Computed values

Crystal & System & Theory & Remark & Result \\
\hline
interstitial H near the interface of amorphous Al2O3 on amorphous InGa3Zn2O8 & 1.9 Å into the amorphous Al2O3 from interface 1, bonded to 1 O at charge +1, bonded to 1 Ga at charge -1 & HISS & one site in one model; one charge is only metastable; its depth differs with its charge; the same calculation in HSE06 missed its lab check & (+1/-1) charge transition level above the VBM of amorphous InGa3Zn2O8 4.09 eV \\
interstitial hydrogen near the interface between amorphous HfO2 and the underlying amorphous InGa3Zn2O8 & 3.8 Å into the amorphous HfO2 from interface 2, bonded to 1 O at charge +1, bonded to 3 Hf at charge -1 & HISS & one site in one model; one charge is only metastable; the same calculation in HSE06 missed its lab check & (+1/0) charge transition level above the VBM of amorphous InGa3Zn2O8 6.23 eV \\